Computed values

Compound & Symmetry & Method & D$_{calc}$ [g/cc] & Signed distance to the hull of all other phases (positive above) [meV atom⁻¹] & Atomization energy per atom [eV/atom] \\
\hline
Mg$_{24}$HgZn$_7$O$_{32}$ & P$\bar{4}$2m & r²SCAN & 4.74 & 50 & 4.78 \\